First-principles data

formula & space group & theory & result \\
\hline
RbHg$_2$InBr$_8$ & P-1 & r2SCAN+rVV10 & distance between the nearest mercury and bromine atoms 2.55 Å; distance between the nearest indium and bromine atoms 2.61 Å; distance between the nearest rubidium and bromine atoms 3.38 Å \\
K$_2$GePoO$_6$ & R3 & DFT-r2SCAN & distance between the nearest germanium and oxygen atoms 1.91 Å; distance between the nearest polonium and oxygen atoms 2.05 Å; distance between the nearest potassium and oxygen atoms 2.58 Å \\
La$_2$CuInS$_5$ & Cmc2$_1$ & DFT-r2SCAN & distance between the nearest copper and sulfur atoms 2.28 Å; distance between the nearest indium and sulfur atoms 2.57 Å; distance between the nearest lanthanum and sulfur atoms 2.88 Å \\
TlMnSbSe3 & P21/m & r2SCAN+rVV10 & distance between the nearest manganese and selenium atoms 2.51 Å; distance between the nearest antimony and selenium atoms 2.64 Å; distance between the nearest thallium and selenium atoms 3.22 Å \\
KCdRuCl$_6$ & P312 & r2SCAN+rVV10 & distance between the nearest ruthenium and chlorine atoms 2.37 Å; distance between the nearest cadmium and chlorine atoms 2.63 Å; distance between the nearest potassium and chlorine atoms 3.06 Å \\
MnCoAlB$_2$ & Amm2 & DFT-r2SCAN & nearest-neighbour B–B distance 1.75 Å; distance between the nearest cobalt and boron atoms 2.14 Å; distance between the nearest manganese and boron atoms 2.14 Å; distance between the nearest aluminum and boron atoms 2.23 Å \\
FeCo$_2$PdN & P4/mmm & DFT-r2SCAN & distance between the nearest cobalt and nitrogen atoms 1.88 Å; distance between the nearest iron and nitrogen atoms 1.94 Å; distance between the nearest iron and palladium atoms 2.66 Å \\
CrAlGe & F222 & DFT-r2SCAN & distance between the nearest aluminum and germanium atoms 2.58 Å; distance between the nearest chromium and aluminum atoms 2.58 Å; distance between the nearest chromium and germanium atoms 2.58 Å \\